{"compound": "Si(110) surface with its remaining dangling bonds terminated by H", "system": "reaction SiH3CH3(g) → SiH2CH3* + H* (dissociative adsorption) at two bonded surface atoms (bare Ge and bare Ge), slab model with a 1.25 nm² lateral cell", "method": "HSE06-D3(BJ)//r2SCAN+rVV10 with a ωB97M-V cluster correction", "remark": "not checked against measurements", "precursor-state adsorption energy before reaction (negative = bound) [eV]": -0.50, "energy of reaction, from isolated reactants to product [eV]": -1.87}
{"compound": "otherwise H-covered Si0.75Ge0.25(001)-2×1", "system": "reaction SiHCl3(g) → SiHCl2* + Cl* (dissociative adsorption) at the two atoms of one dimer (bare Si and bare Si), 2.41 nm² cell", "method": "HSE06-D3(BJ)//r2SCAN+rVV10", "remark": "not checked against measurements; one random arrangement of the alloy", "precursor-state adsorption energy before reaction (negative = bound) [eV]": -0.51, "energy of reaction, from isolated reactants to product [eV]": -2.66}
{"compound": "4H-SiC(0001) that is otherwise covered with H", "system": "reaction SiHCl3(g) → SiCl3* + H* (dissociative adsorption) at two neighbouring top atoms (bare Si and bare Si), slab model with a 0.98 nm² lateral cell", "method": "HSE06-D3(BJ)//r2SCAN+rVV10", "remark": "not checked against measurements; its electronic state is in doubt", "precursor-state adsorption energy before reaction (negative = bound) [eV]": -0.49, "energy of reaction, from isolated reactants to product [eV]": -3.14}
{"compound": "clean GaAs(110)", "system": "reaction AsH3(g) → AsH2* + H* (dissociative adsorption; AsH2 goes to the Ga atom and H to the As atom) at two top atoms that surface each other across a trough (bare Ga and bare As), 1.35 nm² cell", "method": "r2SCAN+rVV10", "remark": "not checked against measurements", "precursor-state adsorption energy before reaction (negative = bound) [eV]": -0.66, "energy of reaction, from isolated reactants to product [eV]": -0.45}
{"compound": "Si(100)-2×1 surface with one OH and one H per dimer and all OH groups aligned on one side of the row", "system": "reaction O-H* + ZrCl4 → O-ZrCl3* + HCl (first ligand exchange), simulation box cross-sectional area: 1.18 nm2", "method": "HSE06-D3(BJ)//r2SCAN+rVV10", "remark": "not checked against measurements", "energy of adsorption of the unreacted species (exothermic taken as negative) [eV]": -1.37, "E(separated products) − E(separated reactants) [eV]": -0.65, "reaction energy from isolated reactants to adsorbed products (before desorption) [eV]": -0.80, "desorption energy E_des of the gaseous product [eV]": 0.16}
{"compound": "bare Ge(100), with buckled dimers (p(2×2))", "system": "etch step CCl4(g) → CCl3 (on 1 Ge) + Cl (on 1 Ge) (CCl4 breaking its C-Cl bond), 1.28 nm² cell", "method": "HSE06-D3(BJ)//r2SCAN+rVV10", "remark": "not checked against measurements", "adsorption energy of the unreacted molecule (negative = exothermic) [eV]": -0.56, "reaction energy referenced to the separated reactants [eV]": -2.97}
{"compound": "(0001)-oriented β-Si3N4 covered by OH and NH species at respective areal densities of 6.0 and 6.0 per nm²", "system": "etch step (*N)2(*NH)Si(OH) + H2O(g) → (*N)(*NH)Si(OH)2 + *NH (H2O breaking the Si-N back bond (to *N)), simulation box with 1.50 nm² in-plane area", "method": "HSE06-D3(BJ)//r2SCAN+rVV10 with a ωB97M-V cluster correction", "remark": "not checked against measurements; the surface is metastable, as it has a lower form", "adsorption energy of the pre-reaction complex (negative if exothermic) [eV]": -0.57, "ΔE_rxn from isolated reactants to product [eV]": 0.56}
{"compound": "OH-covered SiO2 (101) surface (α-cristobalite model) with 4.9 (Si-O)3Si-OH groups per nm²", "system": "etch step (*O)2ZrF2 + HF(g) → (*O)ZrF3···*OH (HF adding across the Zr-O back bond; once the site has reacted with 1 HF; Zr in place of the reacting Si atom; the site also has a dative bond to *OH), periodic surface cell, 1.63 nm² in area", "method": "RPBE//r2SCAN+rVV10", "remark": "not checked against measurements", "adsorption energy of the unreacted molecule (negative = exothermic) [eV]": -0.14, "reaction energy referenced to the separated reactants [eV]": -0.33, "ΔE_rxn (separated reactants → product, most favourable site found) [eV]": -0.47}
{"compound": "amorphous AlF3", "system": "ligand transfer F* + Hhfac → hfac* + HF, which hands hfac to a top Al atom (originally bonded to 5 F), 1.39 nm² cell", "method": "rev-vdW-DF2//r2SCAN+rVV10", "remark": "not checked against measurements; one site of one small amorphous model", "adsorption energy of the unreacted molecule (negative = exothermic) [eV]": -1.46, "reaction energy from the separated reactants to the adsorbed products, before desorption [eV]": 0.10, "reaction energy from the separated reactants to the separated products, in the surface's lowest form found [eV]": -0.27}
{"compound": "fluorinated m-ZrO2(-111) with 18.0 F/nm²", "system": "ligand transfer F* + Hacac → acac* + HF, which hands acac to a top Zr atom (originally bonded to 5 F and 3 O), periodic surface cell, 1.33 nm² in area", "method": "ωB97M-V//r2SCAN+rVV10", "remark": "not checked against measurements; the starting site has a lower form; the surface is metastable, as it has a lower form", "adsorption energy of the unreacted molecule (negative = exothermic) [eV]": -1.38, "reaction energy from the separated reactants to the separated products, in the surface's lowest form found [eV]": -0.61}
{"compound": "hydroxylated α-Al2O3 substrate, (0001) face, bridging OH site density 15.3 nm⁻²", "system": "reaction O-H* + MoOCl4 → O-MoOCl3* + HCl (first ligand exchange), slab model with a 1.37 nm² lateral cell", "method": "r2SCAN+rVV10", "remark": "not checked against measurements", "precursor-state adsorption energy before reaction (negative = bound) [eV]": -0.87, "energy of reaction between isolated reactants and isolated products [eV]": -0.22, "ΔE_rxn from the separated reactants to the separated products, at the most favourable site found [eV]": -0.87, "reaction energy from separated reactants to adsorbed products, before desorption [eV]": -0.79, "E_des of the gaseous product [eV]": 0.57}
{"compound": "H-covered GaN(0001)-2×2 with N adatoms", "system": "reaction SiH4(g) + H* → SiH3* + H2(g) (exchange with a surface group; the molecule's Si atom gives one of its own H atoms to the leaving group, and takes the surface's) at a surface N adatom, 1.05 nm² cell", "method": "RPBE//r2SCAN+rVV10", "remark": "not checked against measurements", "precursor-state adsorption energy before reaction (negative = bound) [eV]": 0.17, "energy of reaction between isolated reactants and isolated products [eV]": -0.20}
{"compound": "hydroxylated rutile SnO2(110) with 4.7 terminal OH and 4.7 bridging OH per nm²", "system": "reaction O-H* + InCl3 → O-InCl2* + HCl (first ligand exchange), slab model with a 1.29 nm² lateral cell", "method": "r2SCAN+rVV10", "remark": "not checked against measurements; sensitive to the slab's thickness", "precursor-state adsorption energy before reaction (negative = bound) [eV]": -1.85, "ΔE_rxn from the separated reactants to the separated products, at the most favourable site found [eV]": -0.67}
{"compound": "uncovered monoclinic HfO2 (-111)", "system": "ligand transfer O* + MoF6 → O-MoF5* + F*, which hands F to a top Hf atom (originally bonded to 6 O), periodic surface cell, 1.31 nm² in area", "method": "rev-vdW-DF2//r2SCAN+rVV10", "remark": "not checked against measurements", "adsorption energy of the unreacted molecule (negative = exothermic) [eV]": -2.22, "reaction energy referenced to the separated reactants [eV]": -2.50, "ΔE_rxn (separated reactants → product, most favourable site found) [eV]": -3.21}
{"compound": "LaF3 (0001)", "system": "ligand transfer F* + Si(CH3)4 → CH3* + SiF(CH3)3, which hands CH3 to a top La atom (originally bonded to 9 F), periodic surface cell, 1.33 nm² in area", "method": "RPBE//r2SCAN+rVV10", "remark": "not checked against measurements", "adsorption energy of the unreacted molecule (negative = exothermic) [eV]": 0.59}
{"compound": "clean (010) surface of orthorhombic NiSi (Pnma setting with b < a and b < c)", "system": "etch step SF6(g) → 2 F (each on 1 Si) + SF4 (on 1 Ni), where the SF4 is held only through its F, with no bond from its S to the surface (SF6 breaking its S-F bond), periodic surface cell, 1.13 nm² in area", "method": "r2SCAN+rVV10", "remark": "not checked against measurements; the surface is metastable, as it has a lower form", "adsorption energy of the unreacted molecule (negative = exothermic) [eV]": -0.26, "reaction energy referenced to the separated reactants [eV]": -5.11}